Simulation summary

| Formula | Space group | System | Functional | Remark | Result |
|---|---|---|---|---|---|
| clean (10-10) surface of wurtzite ZnO | - | C atom (in C6H14N; bonded to H, N and 2 C; one of 2 alike) of the adsorbed product of the step SiH3* → SiH2* + H* (earlier: SiH3(NiPr2) dissociates at its bond to NiPr2), θ = 0.75 nm⁻² | r²SCAN on r²SCAN+rVV10 geometries | the product may have lower forms | ground-state QTAIM charge of C 0.35 e; final-state Bader charge of C, including the core-hole charge -0.74 e; adsorbate Bader electron gain in the core-hole state (overstates charge transfer) 0.21; initial-state ΔBE(C 1s) range across like atoms (max − min) 0.19 eV |
| ferroelectric o-phase (Pca21) Hf$_{0.5}$Zr$_{0.5}$O$_2$ (001) layer between two grounded C-terminated TaC (111) contacts | - | 8 cation planes thick, ordered alloy, rock-salt TaC strained to fit the film, single domain, polarization counted from cubic fluorite | TASK on r²SCAN+rVV10 geometries | the same calculation in r2SCAN+rVV10 missed its lab check; an electrode reconstructed; an interface reacted; includes any change in the interface's bonding | ΔΦ$_B$ for electrons (P away from electrode − P toward electrode) -0.57 eV |
| alpha-quartz GeO2 | P3121 | Rh on Ge's site | HSE06 | - | r$_{min}$(Rh–O), charge state q = +4 1.83 Å; distance of the Rh atom from the lattice site, charge +4 1.91 Å; r$_{min}$(Rh–O), charge state q = +2 1.65 Å; distance of the Rh atom from the lattice site, charge +2 0.25 Å; r$_{min}$(Rh–O), charge state q = +1 1.77 Å; distance of the Rh atom from the lattice site, charge +1 0.32 Å |
| SiO2 on Si(001) | - | added O atom (bonded to 1 H at 0.96 Å and 1 Si at 1.62 Å with an angle of 118°; 2.7 Å into the amorphous SiO2 from the interface) at a Si dangling bond (backed by three O) with added OH (charge 0; 2.6 Å into the amorphous SiO2 from the interface) in a stack | PBEsol ΔSCF on HSE06 geometries | atoms' shifts narrowly missed their lab check; one small model of the interface | ΔE$_B$(O 1s) referenced to the average line position inside the a-SiO$_2$ layer without the defect 0.25 eV; initial-state part of ΔE$_B$(O 1s) w.r.t. the mean E$_B$ of interior sites in amorphous SiO$_2$ with the defect absent 0.06 eV; core-hole relaxation contribution to the O 1s chemical shift vs. the defect-free a-SiO$_2$ interior average 0.19 eV |